| crystal | symmetry | theory | result |
|---|---|---|---|
| tetragonal Pd2ScO4 | I41/a, #88 | r2SCAN | field gradient Vzz (Sc) 3.27 ×10²¹ V/m²; field gradient's asymmetry (Sc) 0.00; quadrupole coupling size (Sc) 17.4 MHz; highest NQR line (Sc) 3.73 MHz; field gradient Vzz (O) -9.17 ×10²¹ V/m²; field gradient's asymmetry (O) 0.41 |
| hexagonal PuNiGa | P-62m, #189 | r2SCAN | field gradient Vzz (Ga) -4.61 ×10²¹ V/m²; field gradient's asymmetry (Ga) 0.44; quadrupole coupling size (Ga) 19.1 MHz; highest NQR line (Ga) 9.84 MHz |